Simulation summary

YZrZn2 in No. 225
functional: SevenNet-l3i5 (machine-learned potential)
shear modulus (VRH average): 29.36 GPa
Hill Young's modulus EH: 78.45 GPa
elastic stiffness coefficient c11: 98.44 GPa
elastic stiffness coefficient c12: 70.52 GPa
elastic stiffness coefficient c44: 48.03 GPa
isotropic Poisson ratio (VRH): 0.336

ordered MgS0.2Se0.8 in No. 139, -1.5% biaxial strain in the (001) plane
functional: PET-OMat-S (machine-learned potential)
average volume per atom: 20 Å^3/atom

CaMgZn2Ga in No. 119
functional: PET-MAD-S 1.6 (machine-learned potential)
bulk elastic modulus: 54 GPa

CsRb2BiF6 in No. 146
functional: PET-MAD-S 1.6 (machine-learned potential)
average volume per atom: 23 Å^3/atom

CoCuAl in No. 107
functional: PET-OMat-S (machine-learned potential)
average volume per atom: 12 Å^3/atom

MgPd2Sn in Fm-3m
functional: PET-OMat-S (machine-learned potential)
remark: without LO-TO splitting
highest phonon wavenumber at q = 0 (without LO–TO splitting): 230 cm⁻¹

CsTaOBr2Cl2 in No. 5
functional: DFT (PBEsol)
shear modulus (VRH average): 9.68 GPa
Hill Young's modulus EH: 23.48 GPa
max. Γ phonon freq. (computed cell): 568.1 cm⁻¹
energy of mixing ΔE_mix (reference states: CsTaOCl4 and CsTaOBr4, both in space group C2): -3.445 meV per atom
isotropic Poisson ratio (VRH): 0.213
polycrystalline longitudinal sound velocity: 2.350 km/s

LaYCo in No. 71, -0.8% uniaxial strain along [100]
functional: DFT (PBEsol)
remark: without LO-TO splitting
highest phonon wavenumber at q = 0 (without LO–TO splitting): 187 cm⁻¹